Q: What does PBEsol give for Na3Sr3AsSb2 (space group P-62m) (at 1.5 GPa) (remark: doubtful)?
A: The average high-frequency dielectric constant is 9.306 and the orientationally averaged refractive index in the long-wavelength limit is 3.050.